formula, symmetry, case, functional, remark, result
short-circuited W(110)/Hf₀.₅Zr₀.₅O₂(001)/W(110) capacitor with a polar Pca2_1 film, -, "8 cation planes thick, ordered alloy, bcc W strained to fit the film, abrupt single-domain model, polarization counted from cubic fluorite, with 1 O added for each outermost cation at its top interface, polarized away from the top interface", r2SCAN+rVV10, not checked against measurements, out-of-plane polarisation at the film centre normalised to the bulk value 99 %
W2C, P-31m, neutral W vacancy, optB86b-vdW on r2SCAN geometries, not checked against measurements, defect formation energy with the W chemical potential set to bulk W 1.73 eV
amorphous In-Ga-Zn oxide (In:Ga:Zn = 5:1:6), -, "In atom (bonded to 5 O and 1 H; to 5 O without the defect; 2.18 Å from the defect) at interstitial H (charge -1; as H on metal; nearest metals In at 1.9 Å, In at 2.0 Å, In at 2.2 Å, Zn at 2.9 Å and In at 3.5 Å)", HSE06 on r2SCAN geometries, "such values missed their lab check, which had only other elements; a learned potential made the glass; usually not the lowest form at this charge; includes a lasting rearrangement of the glass", QCC C_Q for In-115 -280 MHz
tetragonal (P42/nmc) Hf0.5Zr0.5O2 with Y on 6.25% of the cation sites and compensating vacancies on 1.56% of the O sites, -, "clamped to the polar phase's (111) plane at +2% biaxial strain, in its own lowest orientation, one quasi-random Hf15Zr15Y2O63 cell", r2SCAN+rVV10, "this method missed its lab check; the tetragonal cell is distorted, and is tetragonal only on average", "tr(ε^S)/3 (static, relative) 35.8; out-of-plane static dielectric constant (constant strain, fourfold axis ~55° from the surface normal) 26.2; smallest eigenvalue of the static ε_r tensor at zero strain change 19.9; intermediate principal static κ at fixed strain 31.1; highest principal static relative permittivity at constant strain 56.5"
gas-phase dissociation HfCl2(OtBu)⁻ → HfCl2 + OtBu⁻, -, -, ωB97M-V//ωB97X-D3(BJ), not checked against measurements, dissociation energy at 0 K 4.41 eV
Si-Si bond oxidation in an aqueous medium with HO₂⁻ as the oxidant (silicon represented by a SiH(SiH₃)F-SiH₃ cluster), -, "3 further explicit waters, etchant at 1 mol/L, multistep oxidation", PBE0-D3(BJ)/SMD//B3LYP-D4, "this method missed its lab check; no saddle was found, so a constrained structure stands in for it", Gibbs free energy of the first transition state (Si-O bond formation) relative to the separated reactants at 25 °C 25.1 kJ/mol
"one Mo atom on suspended single-layer 1H-MoSe₂ with two vertically aligned Se vacancies, one per face", -, at the transition state for passing through, r2SCAN+rVV10, -, perpendicular distance from the mid-plane of the sheet 0.41 Å; Bader charge on the Mo atom 0.18 e; m_Hirshfeld(Mo) 0.00 μ_B; total magnetization 0 μ_B; minimum Mo-Mo distance 2.22 Å; shortest Mo-Se distance 2.83 Å
aqueous-phase scission of the molybdenum–oxygen bond in MoO₂(OH)-OMoO₂OH (a molecular model for MoO₃) by HF, -, "3 further explicit waters, etchant at 1 mol/L, a path on which the metal first binds the new group", r2SCAN-D4/SMD//B3LYP-D4, "this method missed its lab check; the change with temperature is unreliable; the metal has fewer neighbors than in many solids, so may react far more easily than its film; the metal may hold too few waters; ωB97M-V's barriers on metals are below measured ones; forms with a further bridge, which can be much lower, were left out", "log₁₀(k_TST/s⁻¹) per bond (80 °C, [etchant] = 1 M) 5.9"